{"formula": "orthorhombic V2MnIr3", "sg": "Cmmm", "xc": "DFT (r2SCAN)", "K0 [GPa]": 252}